Simulation summary

ThAu2 (P6/mmm, No. 191), (10-10) facet, outermost layer half a layer of Au, subsurface Th and, on the other side, outermost layer half a layer of Au, subsurface Au by r2SCAN -> surface energy γ̄ (mean of top and bottom surfaces) 1.48 J m⁻², isotropic part of the mean tensile surface stress 0.9 N/m
Pd3CuAl4 (R3, No. 146), (11-20) facet, outermost layer Al, subsurface CuAl by r2SCAN -> electron work function 4.71 eV
Nb3SiC (Cmcm, No. 63), (001) facet, outermost layer Nb, subsurface C by r2SCAN -> electron work function 3.87 eV
β-Ga2O3 (C2/m), interstitial H next to interstitial O by r2SCAN -> complex binding energy (isolated defects minus complex) for H_i⁺¹ + O_i⁺¹ → (H_i-O_i)⁺² -0.25 eV, complex binding energy (isolated defects minus complex) for H_i⁺¹ + O_i⁰ → (H_i-O_i)⁺¹ 0.30 eV, complex binding energy (isolated defects minus complex) for H_i⁺¹ + O_i⁻² → (H_i-O_i)⁻¹ 1.72 eV
ScAlN2 (Pmc2_1, No. 26), aluminum interstitial (Al_i) by r²SCAN with HSE06 band edges (remark: further charges may be stable) -> emission FWHM at 300 K for hole capture in charge state +2 0.53 eV
Pt2Si (I4/mmm, No. 139), neutral platinum-site vacancy (V_Pt), at the Pt-rich extreme by r2SCAN -> unrelaxed formation energy E_f 1.97 eV, ΔM_tot 0.0 Bohr magnetons
Sr2Al2O5 (Ima2, No. 46), nitrogen on the oxygen site (N_O), 8c (0.14, 0.05, 0.49) by r²SCAN with HSE06 band edges -> number of unpaired electrons in the +1 charge state 2, number of unpaired electrons in the 0 charge state 1, number of unpaired electrons in the -1 charge state 0.00
alpha-quartz SiO2 (P3_221, No. 154), fluorine-fluorine pair (F_i–F_i) by PBE0 (remark: the host may rearrange around F_i–F_i(0)) -> ε(0/−2) − E_v 3.75 eV
MoIr0.5Rh0.5 (Pmma), random alloy by r2SCAN -> alloy mixing energy E_mix -3.6 meV/atom, interaction parameter Ω -0.029 eV per shared site, mass density 13.84 g/cm3, departure of the cell volume from Vegard's law (positive if larger) 0.0 %
Ta2NiS5 (Cmcm, No. 63), (010) facet, outermost layer 2 S, subsurface 2 S and S by r²SCAN+rVV10 -> γ_surf 0.16 J m⁻²
orthorhombic NiGe (Pnma, No. 62), dilute Rh dopant by r2SCAN (remark: it replaces Ni; with a chemical potential of -0.53 eV for the replaced atom) -> impurity solution energy relative to its pure element -1.14 eV
Ba2LaSbO6 (R-3, No. 148), zirconium on the lanthanum site (Zr_La) by DD-RSH-CAM -> ε(+1/−1) − E_v 5.29 eV, E_c − ε(+1/−1) 1.95 eV, ε(−1/−3) − E_v 5.37 eV, E_c − ε(−1/−3) 1.87 eV
HfZrO4 (Pc, No. 7), fluorine-oxygen pair (F_O–O_i), long-range-ordered alloy by HSE06 (remark: F_O–O_i(-1) has rearranged away from the named sites; the host may rearrange around F_O–O_i(-3)) -> ε(−1/−3) − E_v 5.24 eV, E_c − ε(−1/−3) 0.34 eV
GexZn1−xTe (x = 0.867) (R3m, No. 160), random substitutional alloy by r²SCAN+rVV10 -> cell volume per atom 27.3 Å³/atom
BiTeI (P21/m), N on Te's site by r²SCAN+rVV10 with HSE06 band edges (remark: further charges may be stable) -> number of unpaired electrons in the 0 charge state 1, number of unpaired electrons in the -1 charge state 0.00
Ag3FeF8 (P1, No. 1), (100) facet, outermost layer Ag, subsurface 4 F, from the bulk band edges by r2SCAN -> ionization potential (IP) 7.18 eV